PdV$_2$Se$_6$ (C2/m, No. 12) by r2SCAN+D3(BJ) => electronic density of states near the Fermi level (within about 0.2 eV) 0.652 states/eV per atom
Ta$_4$VMo (Amm2, No. 38) by DFT-r2SCAN => electronic density of states near the Fermi level (within about 0.2 eV) 1.192 states/eV per atom
Ba$_4$Sn (I4/m, No. 87) by DFT-r2SCAN => electronic density of states near the Fermi level (within about 0.2 eV) 0.887 states/eV per atom, G$_{VRH}$ 5.99 GPa, E$_{Hill}$ 15.26 GPa, stiffness matrix element C11 12.93 GPa, stiffness matrix element C12 8.20 GPa, stiffness matrix element C13 8.50 GPa
MgCuZn$_2$O$_4$ (I-42m, No. 121), at 6 GPa by BEEF-vdW => electronic density of states near the Fermi level (within about 0.2 eV) 0.648 states/eV per atom, spin polarisation near the Fermi level -98.17 %, highest spin moment of any atom 0.557 Bohr magnetons
Nb$_2$VN$_3$ (R32, No. 155), +0.8% uniaxial strain along [1-100] by DFT-r2SCAN => electronic density of states near the Fermi level (within about 0.2 eV) 0.105 states/eV per atom, strain energy 0.863 meV per atom, tension-positive uniaxial stress 3.737 GPa
CrAg$_3$Te$_4$ (P-43m, No. 215), on the lattice of CrAg3Se4 by DFT-r2SCAN => electronic density of states near the Fermi level (within about 0.2 eV) 0.485 states/eV per atom, spin polarisation near the Fermi level 8.34 %, highest spin moment of any atom 2.690 Bohr magnetons
BaAuAgGe$_2$ (I-4m2, No. 119) by DFT-PBEsol => electronic density of states near the Fermi level (within about 0.2 eV) 0.354 states/eV per atom
UMn$_2$Sn$_2$ (I4/mmm, No. 139) by MS0 (remark: not the ground state; doubtful: the average over energy may be far from the value at the Fermi level itself, and can even change the other way) => electronic density of states near the Fermi level (within about 0.2 eV) 1.118 states/eV per atom
K$_2$Li$_2$CuPdS$_4$ (Cm, No. 8) by optB88-vdW => electronic density of states near the Fermi level (within about 0.2 eV) 0.249 states/eV per atom
Ti$_4$CdSiC$_2$ (P-6m2, No. 187), on the lattice of Ti4InSiC2 by DFT-PBEsol => electronic density of states near the Fermi level (within about 0.2 eV) 0.451 states/eV per atom, G$_{VRH}$ 94.91 GPa, E$_{Hill}$ 234.2 GPa, stiffness matrix element C11 290.3 GPa, stiffness matrix element C12 79.55 GPa, stiffness matrix element C13 75.82 GPa
Sc5Bi4S (I4/mmm) by HSEsol => electronic density of states near the Fermi level (within about 0.2 eV) 0.212 states/eV per atom
IrCuC$_4$ (Cmmm, No. 65) by DFT-HSE06 => electronic density of states near the Fermi level (within about 0.2 eV) 0.306 states/eV per atom